Calculated properties

Task: estimate the DFT-PBE result for LiGaGe (space group No. 186) (+1% biaxial strain in the (0001) plane) (remark: doubtful).
Answer: density of states within about 0.2 eV of the Fermi energy 0.092 states/eV per atom

Task: estimate the TPSS result for Au3In4Sn2 (space group No. 156).
Answer: cell volume per atom 25 Å³ per atom

Task: estimate the PET-OMAD-S+D3(BJ) (machine-learned potential) result for ScBi2SbSe6 (space group No. 160).
Answer: bulk elastic modulus 46 GPa

Task: estimate the PBE+D3(BJ) result for ordered Cs0.5Rb0.5PbI3 (space group No. 123).
Answer: m_e* 0.16 m0